{"formula": "Tl2ZrF6 (thallium zirconium fluoride)", "sg": "P-3m1", "xc": "r2SCAN", "density [g/cm³]": 6.54, "energy above competing phases [meV/atom]": 18, "cohesive energy [eV/atom]": 4.82}
{"formula": "CsZnInF6 (cesium zinc indium fluoride)", "sg": "Imma", "xc": "PBE", "density [g/cm³]": 4.33, "energy above competing phases [meV/atom]": -23, "cohesive energy [eV/atom]": 3.78}
{"formula": "Fe5Si3O12", "sg": "R-3c", "xc": "r2SCAN+U", "formation energy [eV/atom]": -2.24}
{"formula": "Mn3NiC (manganese nickel carbide)", "sg": "Pm-3m", "xc": "r2SCAN", "volume [Å³/atom]": 11.8}
{"formula": "Ba2Mg3As2Te2", "sg": "P2/m", "xc": "DD-r2SCANH with spin-orbit coupling", "computed band gap [eV]": 2.23}
{"formula": "YIn2N3 (yttrium indium nitride)", "sg": "Cmc21", "xc": "r2SCAN", "computed least direct gap [eV]": 1.14}
{"formula": "LiMnRuBr6", "sg": "R3", "xc": "r2SCAN+U+rVV10", "density [g/cm³]": 4.70, "energy above competing phases [meV/atom]": 5}
{"formula": "Ba-Pt-Sn compound BaPtSn", "sg": "P213", "xc": "r2SCAN", "net magnetic moment [μB/atom]": 0.00}
{"formula": "Ir2BeAl", "sg": "Fm-3m", "xc": "r2SCAN", "volume [Å³/atom]": 12.2}
{"formula": "NaLu3MnF12 (sodium lutetium manganese fluoride)", "sg": "P3", "xc": "r2SCAN", "remark": "the magnetic order is undecided", "largest atomic moment [μB]": 4.39, "magnetisation [T]": 0.29, "lead of parallel spins over the best other order [meV per magnetic atom]": 0.0}
{"formula": "CsLaZn3Te5 (cesium lanthanum zinc telluride)", "sg": "R3m", "xc": "r2SCAN", "net magnetic moment [μB/atom]": 0.00}
{"formula": "Sr4Pt5Ge3 (strontium platinum germanide)", "sg": "R3", "xc": "r2SCAN", "formation energy [eV/atom]": -0.88}
{"formula": "VNbLaSrO6", "sg": "Pc", "xc": "r2SCAN", "volume [Å³/atom]": 12.7}
{"formula": "Ag2Ti4N3", "sg": "P-3m1", "xc": "a learned potential, on a structure that the potential relaxed and DFT didn't", "volume by a learned potential, on a structure that it relaxed and DFT didn't [Å³ per atom]": 12.01, "formation energy by a learned potential, on a structure that it relaxed and DFT didn't [eV per atom]": -1.212, "energy above rivals by a learned potential, on a structure that it relaxed and DFT didn't [meV per atom]": 56}
{"formula": "BaFe2S3 (barium iron sulfide)", "sg": "Amm2", "xc": "r2SCAN+rVV10", "formation energy [eV/atom]": -1.24}
{"formula": "CaSn2F6 (calcium tin fluoride)", "sg": "Ibam", "xc": "PBE", "density [g/cm³]": 3.86, "energy above competing phases [meV/atom]": 14, "cohesive energy [eV/atom]": 4.49}